r2SCAN predicts that HfZrGeC (P6̄m2, #187) has a reflectance (λ = 450 nm) of 52 %, a reflectance (λ = 550 nm) of 51 %, a reflectance (λ = 633 nm) of 51 % and a reflectance (λ = 650 nm) of 51 %.

r2SCAN gives CrFe₂PtN (P4/mmm, #123) a reflectance (λ = 450 nm) of 49 %, a reflectance (λ = 550 nm) of 56 %, a reflectance (λ = 633 nm) of 59 % and a reflectance (λ = 650 nm) of 60 %.

r2SCAN+rVV10 predicts that Ca₂SnBi (P4/mmm, #123) has a reflectance (λ = 450 nm) of 42 %, a reflectance (λ = 550 nm) of 53 %, a reflectance (λ = 633 nm) of 66 % and a reflectance (λ = 650 nm) of 68 %.

r2SCAN predicts that La3IrIn (Cmmm) has a reflectance (λ = 450 nm) of 48 %, a reflectance (λ = 550 nm) of 52 %, a reflectance (λ = 633 nm) of 53 % and a reflectance (λ = 650 nm) of 53 %.

r2SCAN predicts that TiCoGa (P6̄2m, #189) has a reflectance (λ = 450 nm) of 58 %, a reflectance (λ = 550 nm) of 58 %, a reflectance (λ = 633 nm) of 58 % and a reflectance (λ = 650 nm) of 58 %.

r2SCAN+rVV10 predicts that SrCaBi₂ (P4/mmm, #123) has a reflectance (λ = 450 nm) of 26 %, a reflectance (λ = 550 nm) of 60 %, a reflectance (λ = 633 nm) of 71 % and a reflectance (λ = 650 nm) of 72 %.

r2SCAN predicts that LaZn7Al5 (Imm2) has a reflectance (λ = 450 nm) of 73 %, a reflectance (λ = 550 nm) of 74 %, a reflectance (λ = 633 nm) of 76 % and a reflectance (λ = 650 nm) of 76 %.

r2SCAN predicts that La₂PdGa₂ (C2/m, #12) has a reflectance (λ = 450 nm) of 57 %, a reflectance (λ = 550 nm) of 59 %, a reflectance (λ = 633 nm) of 57 % and a reflectance (λ = 650 nm) of 57 %.

r2SCAN predicts that ScPd₇Si₂ (I4/mmm, #139) has a reflectance (λ = 450 nm) of 58 %, a reflectance (λ = 550 nm) of 56 %, a reflectance (λ = 633 nm) of 56 % and a reflectance (λ = 650 nm) of 56 %.

r2SCAN predicts that ScIrPtZn (Pmmm, #47) has a reflectance (λ = 450 nm) of 57 %, a reflectance (λ = 550 nm) of 55 %, a reflectance (λ = 633 nm) of 60 % and a reflectance (λ = 650 nm) of 60 %.

r2SCAN predicts that ZrCuP (I4/mmm, #139) has a reflectance (λ = 450 nm) of 45 %, a reflectance (λ = 550 nm) of 48 %, a reflectance (λ = 633 nm) of 45 % and a reflectance (λ = 650 nm) of 45 %.

r2SCAN gives Y₂Mg₃Zn₃ (R3m, #160) a reflectance (λ = 450 nm) of 57 %, a reflectance (λ = 550 nm) of 52 %, a reflectance (λ = 633 nm) of 45 % and a reflectance (λ = 650 nm) of 46 %.